DFT results

| Formula | Case | Theory | Result |
|---|---|---|---|
| bare α-quartz SiO2(0001), dangling bonds closed as Si–O–Si bridges | etch step (*O)SiF3 + H2O(g) → *OH + SiF3(OH)(g) (H2O breaking the last Si-O back bond; once the site has reacted with 3 HF), 1.44 nm² surface cell | r²SCAN+rVV10 | ZPE correction to Ea (adsorbed state → TS) -0.10 eV; ZPE correction to the transition-state energy relative to the separated reactants -0.01 eV; ZPE(adsorbed reactant state) − ZPE(separated reactants) 0.1 eV; change in zero-point energy from isolated reactants to isolated products 0.04 eV |
| H-terminated Ge(111) (one H per surface Ge atom) | etch step (*Ge)GeBr3 → *GeBr + GeBr2(g) (GeBr2 leaving), 1.25 nm² surface cell | r²SCAN+rVV10 | zero-point vibrational energy correction to the barrier -0.02 eV; ZPE correction to ΔE to the separated products -0.03 eV |